Calculated properties

crystal	symmetry	theory	remark	energy of mixing from Na2CO3 and Li2CO3 in the P63/mmc structure [meV/atom]
Na<sub>3</sub>LiC<sub>2</sub>O<sub>6</sub>	P-6m2, No. 187	SevenNet-l3i5+D3(BJ) (machine-learned potential)	doubtful: the cell and its end members may not have kept one structure	41.75